DFT results

Ta4CN (space group C2/m, #12)
functional: SevenNet-0 (machine-learned potential)
isotropic shear modulus μ (Hill approximation): 82.32 GPa
isotropic Young's modulus in the Voigt–Reuss–Hill (VRH) scheme: 222.7 GPa
Poisson's ratio (Hill): 0.353
polycrystalline longitudinal sound velocity: 4.922 km s⁻¹
isotropic aggregate VS: 2.346 km s⁻¹
Debye temperature from elastic constants: 327.0 K

HfCd6O8 (space group Fm-3m, #225)
functional: MACE-MPA-0 (machine-learned potential)
isotropic shear modulus μ (Hill approximation): 41.85 GPa
isotropic Young's modulus in the Voigt–Reuss–Hill (VRH) scheme: 111.5 GPa
elastic stiffness coefficient c11: 157.6 GPa
elastic stiffness coefficient c12: 87.21 GPa
elastic stiffness coefficient c44: 46.97 GPa
Poisson's ratio (Hill): 0.332

CdCaO2 (space group R-3m, #166)
functional: PET-OMAD-S (machine-learned potential)
isotropic shear modulus μ (Hill approximation): 55.00 GPa
isotropic Young's modulus in the Voigt–Reuss–Hill (VRH) scheme: 143.5 GPa
elastic stiffness coefficient c11: 212.1 GPa
elastic stiffness coefficient c12: 88.56 GPa
elastic stiffness coefficient c13: 80.14 GPa
elastic stiffness coefficient c33: 183.8 GPa

NbTa3N4 (space group Pmm2, #25)
functional: SevenNet-0 (machine-learned potential)
isotropic shear modulus μ (Hill approximation): 151.8 GPa
isotropic Young's modulus in the Voigt–Reuss–Hill (VRH) scheme: 395.1 GPa
Poisson's ratio (Hill): 0.302
polycrystalline longitudinal sound velocity: 6.396 km s⁻¹
isotropic aggregate VS: 3.408 km s⁻¹
Debye temperature from elastic constants: 509.9 K

MoAu2Cu (space group P4/mmm)
functional: EAM (force field)
isotropic shear modulus μ (Hill approximation): 33.68 GPa
isotropic Young's modulus in the Voigt–Reuss–Hill (VRH) scheme: 93.74 GPa
elastic stiffness coefficient c11: 205.7 GPa
elastic stiffness coefficient c12: 97.25 GPa
elastic stiffness coefficient c13: 132.8 GPa
elastic stiffness coefficient c33: 162.0 GPa

Mg2Au2Sr3P4 (space group P-3m1, #164)
functional: PET-OMAD-S (machine-learned potential)
isotropic shear modulus μ (Hill approximation): 39.66 GPa
isotropic Young's modulus in the Voigt–Reuss–Hill (VRH) scheme: 97.92 GPa
elastic stiffness coefficient c11: 129.4 GPa
elastic stiffness coefficient c12: 42.55 GPa
elastic stiffness coefficient c13: 32.99 GPa
elastic stiffness coefficient c33: 88.82 GPa

Li2SiSe2S (space group Cc)
functional: SevenNet-l3i5 (machine-learned potential)
isotropic shear modulus μ (Hill approximation): 12.79 GPa
isotropic Young's modulus in the Voigt–Reuss–Hill (VRH) scheme: 33.26 GPa
maximum zone-centre vibrational frequency of the computational cell: 519.5 cm-1
excess enthalpy over a mechanical mixture of Cc Li2SiSe3 and Cc Li2SiS3: 0.446 meV per atom
Poisson's ratio (Hill): 0.300
polycrystalline longitudinal sound velocity: 3.956 km s⁻¹

GeSi4C4Sn (space group I-4, #82)
functional: DFT-PBEsol
isotropic shear modulus μ (Hill approximation): 122.1 GPa
isotropic Young's modulus in the Voigt–Reuss–Hill (VRH) scheme: 293.0 GPa
elastic stiffness coefficient c11: 296.0 GPa
elastic stiffness coefficient c12: 80.28 GPa
elastic stiffness coefficient c13: 107.3 GPa
elastic stiffness coefficient c33: 281.4 GPa

Al5RhIr4 (space group P4/m, #83)
functional: PET-OMAD-S (machine-learned potential)
isotropic shear modulus μ (Hill approximation): 111.0 GPa
isotropic Young's modulus in the Voigt–Reuss–Hill (VRH) scheme: 285.0 GPa
elastic stiffness coefficient c11: 363.4 GPa
elastic stiffness coefficient c12: 135.2 GPa
elastic stiffness coefficient c13: 159.8 GPa
elastic stiffness coefficient c33: 342.8 GPa

BaSrPdAg (space group Amm2)
functional: PET-OMat-S (machine-learned potential)
isotropic shear modulus μ (Hill approximation): 13.80 GPa
isotropic Young's modulus in the Voigt–Reuss–Hill (VRH) scheme: 35.35 GPa
Poisson's ratio (Hill): 0.281
polycrystalline longitudinal sound velocity: 2.825 km s⁻¹
isotropic aggregate VS: 1.559 km s⁻¹
Debye temperature from elastic constants: 162.7 K

GaNaGeSeS3 (space group P1, #1)
functional: PET-OMAD-S (machine-learned potential)
isotropic shear modulus μ (Hill approximation): 10.26 GPa
isotropic Young's modulus in the Voigt–Reuss–Hill (VRH) scheme: 26.79 GPa
maximum zone-centre vibrational frequency of the computational cell: 383.9 cm-1
excess enthalpy over a mechanical mixture of I-4 NaGaGeS4 and I-4 NaGaGeSe4: 0.612 meV per atom
Poisson's ratio (Hill): 0.306
polycrystalline longitudinal sound velocity: 3.355 km s⁻¹

K2RbCsCl4 (space group P2/m, #10)
functional: PET-OMat-S+D3(BJ) (machine-learned potential)
isotropic shear modulus μ (Hill approximation): 8.18 GPa
isotropic Young's modulus in the Voigt–Reuss–Hill (VRH) scheme: 21.08 GPa
Poisson's ratio (Hill): 0.289
polycrystalline longitudinal sound velocity: 3.246 km s⁻¹
isotropic aggregate VS: 1.768 km s⁻¹
Debye temperature from elastic constants: 179.9 K

In5P2AsSb2 (space group R3m, #160)
functional: MACE-MPA-0 (machine-learned potential)
isotropic shear modulus μ (Hill approximation): 19.33 GPa
isotropic Young's modulus in the Voigt–Reuss–Hill (VRH) scheme: 51.31 GPa
elastic stiffness coefficient c11: 80.29 GPa
elastic stiffness coefficient c12: 35.70 GPa
elastic stiffness coefficient c13: 31.21 GPa
elastic stiffness coefficient c33: 89.33 GPa

Fe3GeAl2 (space group P4/mmm, #123)
functional: PET-OMat-S (machine-learned potential)
isotropic shear modulus μ (Hill approximation): 88.40 GPa
isotropic Young's modulus in the Voigt–Reuss–Hill (VRH) scheme: 225.3 GPa
elastic stiffness coefficient c11: 250.1 GPa
elastic stiffness coefficient c12: 124.3 GPa
elastic stiffness coefficient c13: 123.5 GPa
elastic stiffness coefficient c33: 256.4 GPa

WMoTa2C3 (space group R3m, #160)
functional: PET-OMat-S (machine-learned potential)
isotropic shear modulus μ (Hill approximation): 83.72 GPa
isotropic Young's modulus in the Voigt–Reuss–Hill (VRH) scheme: 228.5 GPa
elastic stiffness coefficient c11: 455.8 GPa
elastic stiffness coefficient c12: 163.7 GPa
elastic stiffness coefficient c13: 216.7 GPa
elastic stiffness coefficient c33: 427.3 GPa

Sn2HfS5Se (space group Cm, #8)
functional: PET-MAD-S 1.6+D3(BJ) (machine-learned potential)
isotropic shear modulus μ (Hill approximation): 22.27 GPa
isotropic Young's modulus in the Voigt–Reuss–Hill (VRH) scheme: 55.55 GPa
Poisson's ratio (Hill): 0.247